Simulation summary

1. a regular As-As bond with added H near the interface of Al2O3 on As-terminated GaAs(001), 1.0 Å into the GaAs from interface 1, the upper As-terminated (001) face of GaAs against Al2O3: HISS (remark: one site in one model; not checked against measurements) passivation reaction energy Er (products minus reactants) using H₂ molecules as the reference, with the Fermi level halfway between the GaAs band edges 0.24 eV
2. O vacancy decorated with 2 H atoms in the interfacial region of Al₂O₃ on GaN(0001), 1.1 Å inside the a-Al₂O₃ layer, measured from interface 1 with the Ga-face (0001) of GaN: HSE06 (remark: one site in one model; includes a wider rearrangement of the stack; a lower structure may be missing; not checked against measurements) passivation reaction energy Er (products minus reactants) using H₂ molecules as the reference, with the Fermi level halfway between the GaN band edges -0.40 eV
3. As on Si's site with added H near the interface of SiO2 on Si0.75Ge0.25(001) strained to Si, 3.5 Å deep in Si₀.₇₅Ge₀.₂₅, measured from interface 1: HISS (remark: one site in one model; the passivant doesn't stay bonded at the defect; its depth differs with its charge; not checked against measurements) passivation reaction energy Er (products minus reactants) using H₂ molecules as the reference, with the Fermi level halfway between the Si₀.₇₅Ge₀.₂₅ band edges 1.14 eV
4. a Se vacancy with added 2 H near the interface of amorphous Al2O3 on monolayer WSe2, 1.6 Å into the monolayer WSe2 from interface 1: r2SCAN+rVV10 (remark: one site in one model; includes a wider rearrangement of the stack; not checked against measurements) ΔE_pass vs. H₂ molecules, Fermi level at the monolayer WSe₂ midgap (exothermic < 0) -0.74 eV
5. O on C's site with added H near the SiO₂/4H-SiC(112̄0) interface, 4H-SiC side, 2.5 Å from interface no. 1: HSE06 (remark: one site in one model; not checked against measurements) defect passivation energy (products minus reactants) for a molecular H₂ reservoir, with EF midway between the VBM and CBM of 4H-SiC -0.68 eV
6. Zn on Ga's site with added H near the interface of Si3N4 on the polar faces of GaN, 3.5 Å inside GaN from interface 1, Si₃N₄/GaN on the (0001) Ga face: r2SCAN (remark: one site in one model; its depth differs with its charge; not checked against measurements) passivation reaction energy Er (products minus reactants) using H₂ molecules as the reference, with the Fermi level halfway between the GaN band edges -1.23 eV
7. Sn_Ga with added H near the a-Al₂O₃/a-InGaZnO₄ interface, 2.5 angstroms inside the InGaZnO₄ (amorphous) from interface 2: HSE06 (remark: one site in one model; not checked against measurements) passivation reaction energy at the midgap Fermi level of amorphous InGaZnO₄, chemical potential set by H₂ molecules (negative if exothermic) -1.60 eV
8. B on Si's site with added H near the interface of pseudomorphic Si0.75Ge0.25 on Si(001), 0.7 Å deep in Si₀.₇₅Ge₀.₂₅, measured from interface 1: r2SCAN (remark: one site in one model; not checked against measurements) passivation reaction energy Er (products minus reactants) using H₂ molecules as the reference, with the Fermi level halfway between the Si₀.₇₅Ge₀.₂₅ band edges 0.70 eV
9. V_O with added H near the a-HfO₂/a-Al₂O₃ interface, 1.9 angstroms inside the HfO₂ (amorphous) from interface 1: HISS (remark: one site in one model; the defect moves or rebonds away from this site; a lower structure may be missing; the passivant doesn't stay bonded at the defect; a nearby site is lower; a lower state of another sort isn't counted; includes a wider rearrangement of the stack; not checked against measurements) passivation reaction energy at the midgap Fermi level of amorphous HfO₂, chemical potential set by H₂ molecules (negative if exothermic) 0.96 eV
10. Al on Ga's site with added H near the interface of amorphous SiO2 on β-Ga2O3(-201), 2.5 Å into the β-Ga2O3 from interface 1: HISS (remark: one site in one model; not checked against measurements) passivation reaction energy (negative if exothermic) exchanging atoms with H2 molecules (Fermi level at mid-gap of β-Ga2O3) -1.34 eV
11. Fe_Ga with added H near the a-HfO₂/a-InGaZnO₄ interface, 2.9 angstroms inside the InGaZnO₄ (amorphous) from interface 1: r2SCAN (remark: one site in one model; not checked against measurements) passivation reaction energy at the midgap Fermi level of amorphous InGaZnO₄, chemical potential set by H₂ molecules (negative if exothermic) -1.40 eV
12. Si vacancy containing 3 H atoms close to the interface between Si₄O₅N₂ and the underlying Si(001), d_int = 1.0 Å (in Si, from interface #1): r2SCAN (remark: one site in one model; not checked against measurements) passivation reaction energy ΔEr (products minus reactants, H₂ molecules as the atom reservoir, EF at mid-gap of Si) -1.66 eV
13. Si on Ga's site with added H near the interface of Al2O3 on Al0.25Ga0.75N(0001), 3.4 Å inside Al₀.₂₅Ga₀.₇₅N from interface 1, Al₂O₃/Al₀.₂₅Ga₀.₇₅N on the (0001) Ga face: HISS (remark: one site in one model; the passivant doesn't stay bonded at the defect; not checked against measurements) passivation reaction energy Er (products minus reactants) using H₂ molecules as the reference, with the Fermi level halfway between the Al₀.₂₅Ga₀.₇₅N band edges 1.09 eV
14. H-decorated B_Si near the interface of SiO₂ on Si(001), interface model 2, d_int = 8.0 Å (in Si, from interface #1): HSE06 (remark: one site in one model; not checked against measurements) passivation reaction energy ΔEr (products minus reactants, H₂ molecules as the atom reservoir, EF at mid-gap of Si) 0.55 eV
15. O vacancy with added 2 H near the interface of Al-doped HfO2/SiO2 on Si(001), 0.5 Å into the amorphous SiO2 from interface 2, the first interface of SiO2 with HfO2: HSE06 (remark: one site in one model; not checked against measurements) passivation reaction energy ΔEr (products minus reactants, H₂ molecules as the atom reservoir, EF at mid-gap of Si) -0.16 eV
16. V_O with added H near the a-SiO₂/a-InGaZnO₄ interface, 2.2 angstroms inside the InGaZnO₄ (amorphous) from interface 2: HISS (remark: one site in one model; includes a wider rearrangement of the stack; an unsure charge correction; a lower structure may be missing; the passivant doesn't stay bonded at the defect; not checked against measurements) passivation reaction energy at the midgap Fermi level of amorphous InGaZnO₄, chemical potential set by H₂ molecules (negative if exothermic) -2.61 eV
17. Si dangling bond backed by N_2O, with added H, in the interface region of Si₂N₂O on a Si(001) substrate, 3.4 angstroms inside the Si₂N₂O (amorphous) from interface 2: HSE06 (remark: one site in one model; a lower structure may be missing; not checked against measurements) passivation reaction energy ΔEr (products minus reactants, H₂ molecules as the atom reservoir, EF at mid-gap of Si) -0.20 eV
18. P on Si's site with added H near the interface of pseudomorphic Si0.5Ge0.5 on Si(001), 3.4 Å into the Si from interface 1: HSE06 (remark: one site in one model; the passivant doesn't stay bonded at the defect; its depth differs with its charge; not checked against measurements) passivation reaction energy Er (products minus reactants) using H₂ molecules as the reference, with the Fermi level halfway between the Si₀.₅Ge₀.₅ band edges 0.97 eV
19. oxygen dangling bond (two hafnium neighbors) with added hydrogen close to the interface of amorphous HfO₂ on single-layer WS₂, 1.2 angstroms inside the HfO₂ (amorphous) from interface 2: HISS (remark: one site in one model; a lower structure may be missing; not checked against measurements) ΔE_pass vs. H₂ molecules, Fermi level at the monolayer WS₂ midgap (exothermic < 0) -1.72 eV
20. Sn on Ga's site with added H near the interface of amorphous Al2O3 on β-Ga2O3(-201), 7.0 Å into the β-Ga2O3 from interface 1: r2SCAN (remark: one site in one model; its depth differs with its charge; not checked against measurements) passivation reaction energy (negative if exothermic) exchanging atoms with H2 molecules (Fermi level at mid-gap of β-Ga2O3) -0.15 eV